Sn3La5Se [P6_3/mcm], (10-10) slab / r²SCAN+rVV10 / work function: 4.01 eV
AlCd2LiTe4 [I-42m] / r²SCAN+rVV10 / formation energy: -0.67 eV per atom